PET-OMat-S (machine-learned potential) predicts that orthorhombic intermetallic GaAlBi2 (space group Pmm2) ((001) biaxial strain, ε = -3%) has an energy relative to the unstrained cell of 11.09 meV/atom and a mean in-plane stress, positive in tension of -1.829 GPa.

vdW-DF2 gives stannite-type CdCu2SnTe4 (+2% axial strain in the [110] direction) an energy relative to the unstrained cell of 1.622 meV/atom and a uniaxial stress, positive in tension of 0.770 GPa.

MS1 predicts that orthorhombic intermetallic PdSn4 (space group Ccce) (+2% axial strain in the [100] direction) (remark: doubtful: the cell may not be fully relaxed) has an energy relative to the unstrained cell of 4.090 meV/atom and a uniaxial stress, positive in tension of 1.302 GPa.

MACE-MPA-0 (machine-learned potential) predicts that orthorhombic titanium ruthenium silicide (TiRu6Si5) (space group Cmmm) (+0.5% axial strain in the [010] direction) has an energy relative to the unstrained cell of 0.312 meV/atom and a uniaxial stress, positive in tension of 1.555 GPa.

PET-OMat-S+D3(BJ) (machine-learned potential) gives trigonal SSb (space group P-3m1) ((0001) biaxial strain, ε = +0.5%) an energy relative to the unstrained cell of 0.300 meV/atom and a mean in-plane stress, positive in tension of 0.385 GPa.

SevenNet-l3i5 (machine-learned potential) predicts that trigonal AlIn2N2P (space group P3m1) (applied [11-20]–[1-100] shear of +3.38%) has an energy relative to the unstrained cell of 1.990 meV/atom and a shear stress of 1.140 GPa.

PET-OMAD-S (machine-learned potential) predicts that ZrNbCAs (space group P-3m1) (+2.4% biaxial strain in the (10-10) plane) has an energy relative to the unstrained cell of 17.72 meV/atom and a mean in-plane stress, positive in tension of 7.354 GPa.

GGA-PBEsol predicts that tetragonal calcium nickel arsenide (CaNi2As2) (space group P4/nmm) (-4.5% (001) biaxial strain, out-of-plane dimension fixed) has an energy relative to the unstrained cell of 55.18 meV/atom and a mean in-plane stress, positive in tension of -13.47 GPa.

r²SCAN gives monoclinic cesium rubidium thallium iodide (Cs2RbTl3I6) (space group C2/m) ((001) biaxial strain, ε = -3.6%) an energy relative to the unstrained cell of 5.053 meV/atom and a mean in-plane stress, positive in tension of -0.453 GPa.

GGA-PBEsol predicts that tetragonal LaO4V ((001) biaxial strain, ε = +2.25%) has an energy relative to the unstrained cell of 7.870 meV/atom and a mean in-plane stress, positive in tension of 3.800 GPa.

EAM (force field) gives orthorhombic intermetallic NiAl3 (space group Pmmm) ((010) biaxial strain, ε = -2.4%) an energy relative to the unstrained cell of 6.773 meV/atom and a mean in-plane stress, positive in tension of -3.736 GPa.

r²SCAN gives SnNb2O6 (space group C2/c) (+4.5% biaxial strain in the (001) plane) (remark: doubtful) an energy relative to the unstrained cell of 33.15 meV/atom.